Calculated properties

tetragonal Nb₂PtCu (I4/mmm) | DFT-LDA | computed energy band gap: 0.00 eV
rhombohedral In₅Al₃P₈ (R3m) | r2SCAN meta-GGA (remark: without LO-TO splitting) | highest Γ-point phonon frequency: 463 1/cm